First-principles data

Compound  Symmetry  Functional  Remark  Result
In₃Ga₂BN₆  P3m1  r2SCAN0  -  computed band gap 1.74 eV
Na₆SnS₄  P6₃mc  SOGGA  -  computed smallest direct gap 1.300 eV
SnH₂Br₂  C2/c  LDA  -  volume 20.2 Å³ per atom
LiYbCu₂P₂  P3̄m1  PBEsol  doubtful: two programs disagree under PBEsol  density of states within about 0.2 eV of the Fermi level 1.030 states/eV per atom